1. non-crystalline InGaZnO4, In atom (with a share of the trapped electrons; neighbours O at 2.10, 2.14, 2.17 and 2.38 Å; nearest metal In at 2.80 Å; 2.7 Å from the defect) at interstitial H (charge -1; as a hydroxyl; nearest metals Zn at 2.2 Å, Ga at 2.4 Å, Ga at 2.6 Å, In at 2.7 Å and Ga at 3.1 Å): DFT (r2SCAN) (remark: such values missed their lab check, which had only other elements; a learned potential made the glass; the structure isn't a minimum in HSE06; metals trap two of the electrons, and in HSE06 such forms are almost never as stable as charge +1; includes a lasting rearrangement of the glass) C_Q (e²qQ/h) of ¹¹⁵In -263 MHz, EFG asymmetry parameter η 0.28